DFT results

## Co2NiPtAl4 (space group Pmm2)
WC results
magnetization M: 0.14 μB/atom

## BaCa2SrTe8 (space group P422)
PBEsol results
ΔH_f: -1.11 eV atom⁻¹